When diffusion of the Si vacancy along the coincidence interface of tetragonal MoSi2(110) with N-terminated wurtzite AlN(000-1) (matched at 4:9 surface cells, rotated by 0.1°, AlN strained by -2.8% and -3.1%) is calculated with r2SCAN (remark: this method missed its lab check; an idealized interface), the segregation energy from the same defect in bulk MoSi2 (negative if bound) is -1.00 eV.
When diffusion of the pair of substitutional S and a vacancy on Si sites along the coincidence interface of tetragonal MoSi2(110) with TiN(001) (6:12 coincidence cell, rotation angle 1.7°, TiN strained by 2.7% and -3.8%) is calculated with PBEsol (remark: the same calculation in r2SCAN missed its lab check; an idealized interface), the segregation energy from the same defect in bulk MoSi2 (negative if bound) is -1.90 eV.
We ran RPBE on diffusion of the Si self-interstitial along the coincidence interface of tetragonal MoSi2(110) with Si-terminated 3C-SiC(111) (matched at 4:9 surface cells, rotated by 0.1°, SiC strained by -2% and -2.3%) (remark: the same calculation in r2SCAN missed its lab check; an idealized interface) and found that its segregation energy from the same defect in bulk MoSi2 (negative if bound) is -2.52 eV.